wurtzite GaN with Gd on 33.3% of the cation sites, (0001) film at -2% biaxial strain, one quasi-random Ga32Gd16N48 cell | r2SCAN+rVV10 | crystal volume per cation-sublattice site 26.34 Å3 | axial ratio 1.638 | ⟨u⟩ 0.3780 | average biaxial film stress σ_f (compressive negative) -4.5 GPa
polar orthorhombic (Pca21) HfO2 with Gd on 6.25% of the cation sites, Ti on 3.12% of the cation sites and compensating vacancies on 1.56% of the O sites, stress-free, one quasi-random Hf29Gd2TiO63 cell | r2SCAN+rVV10 | crystal volume per cation-sublattice site 33.52 Å3 | average polar anion displacement relative to the fluorite structure 0.264 Å
orthorhombic antipolar ZrO₂ (space group No. 61, Pbca) containing barium on 3.12% of its cation sites and charge-balancing oxygen vacancies on 1.56% of its O sites, lattice-matched to the polar phase's (001) plane under 0% biaxial strain, own minimum-energy orientation, cation disorder from a single Zr₃₁BaO₆₃ SQS | r2SCAN+rVV10 | crystal volume per cation-sublattice site 34.18 Å3 | average biaxial film stress σ_f (compressive negative) 1.5 GPa
Pca2_1 ZrO₂:Si with 6.25% Si on the cation sublattice and 1.56% uncompensated O vacancies on the O sublattice, unstressed, a single quasi-random Zr₃₀Si₂O₆₃ supercell, uniform P reversal in which polar and spacer layers trade places | r2SCAN+rVV10 | volume per cation site (TS) 33.77 Å3 | calculated E_g (at the transition state) 1.52 eV
AlN (wurtzite), Li content 16.7% and P content 16.7% of cation sites, stress-free, Al₃₂Li₈P₈N₄₈ SQS supercell, one configuration | r2SCAN+rVV10 | crystal volume per cation-sublattice site 20.37 Å3 | axial ratio 1.591 | ⟨u⟩ 0.3807
noncentrosymmetric orthorhombic Pca2₁ polymorph of HfO₂, (101)-oriented film under -1% epitaxial (biaxial) strain, coherent switching in which polar and spacer layers interchange | r2SCAN+rVV10 | volume per cation site (TS) 34.37 Å3 | calculated E_g (at the transition state) 5.28 eV
antipolar orthorhombic (Pbca) ZrO2 with Te on 3.12% of the cation sites, stress-free, one quasi-random Zr31TeO64 cell | r2SCAN+rVV10 | crystal volume per cation-sublattice site 33.82 Å3
polar orthorhombic (Pca21) ZrO₂ with Ti on 6.25% of the cation sites, (001) film, ε_xx = ε_yy = -2%, single SQS cell (Zr₃₀Ti₂O₆₄), lowest unconstrained switching pathway found, 32 f.u. switched | r2SCAN+rVV10 | volume per cation site (TS) 32.69 Å3 | calculated E_g (at the transition state) 3.48 eV
yttrium-doped wurtzite GaN (33.3% of cation sites), cell relaxed to zero stress, single Ga₃₂Y₁₆N₄₈ SQS, all units switched together via the layered hexagonal phase | r2SCAN+rVV10 | volume per cation site (TS) 26.01 Å3 | c/a ratio at the transition state 1.358 | calculated E_g (at the transition state) 1.54 eV
polar orthorhombic (Pca21) HfO2 with Nb on 3.12% of the cation sites and N on 1.56% of the anion sites, stress-free, one quasi-random Hf31NbO63N cell, uniform polarization reversal with oxygen crossing the cation planes, through Pbcm | r2SCAN+rVV10 | volume per cation site (TS) 32.27 Å3 | calculated E_g (at the transition state) 3.76 eV
orthorhombic antipolar Hf₀.₅Zr₀.₅O₂ (space group No. 61, Pbca) containing gallium on 6.25% of its cation sites and charge-balancing oxygen vacancies on 1.56% of its O sites, lattice-matched to the polar phase's (111) plane under -2% biaxial strain, own minimum-energy orientation, cation disorder from a single Hf₁₅Zr₁₅Ga₂O₆₃ SQS | r2SCAN+rVV10 | crystal volume per cation-sublattice site 32.37 Å3 | average biaxial film stress σ_f (compressive negative) -7.8 GPa
antipolar orthorhombic (Pbca) Hf₀.₅Zr₀.₅O₂ doped with 9.38 cat.% Ti, stress-free, Zr₁₅Hf₁₄Ti₃O₆₄ SQS supercell, one configuration | r2SCAN+rVV10 | crystal volume per cation-sublattice site 32.76 Å3